Within HISS, rhombohedral Cd1 S4 Se20 Zn23 (No. 146) is found to have a theoretical largest energy gap near the Fermi level of 2.869 eV and a theoretical HOMO-LUMO energy gap ΔE_HL of 2.869 eV.
Magnesium at the palladium position (Mg_{Pd}) in MnP-type PdSi (sublattice concentration 1/16) was studied in DFT-r2SCAN, where its a equals 5.597 Å, its unit-cell edge length b equals 3.417 Å, its c equals 6.227 Å, its average bond length at the dopant site (10 nearest neighbors) equals 2.715 Å and its per-atom volume change ΔV/V_0 equals 0.841 %.